DFT results

DFT-HSE06 run on bixbyite indium oxide [Ia-3], In-site vacancy (V_In), charge +1, spin 1, on the In site with 6 O at a mean 2.19 Å, about C1 symmetry, nucleus: In with 6 O at 2.07 to 2.29 Å, 2.29 Å from the atom with the most spin (remark: a lower, rearranged state exists; the state is in doubt; the isotropic part lacks core polarization) finished: smallest-magnitude principal value of the ¹¹⁵In hyperfine tensor = -35.5 MHz, principal ¹¹⁵In hyperfine coupling constant of intermediate magnitude = -35.9 MHz, ¹¹⁵In HFC tensor principal value of greatest magnitude = -37.4 MHz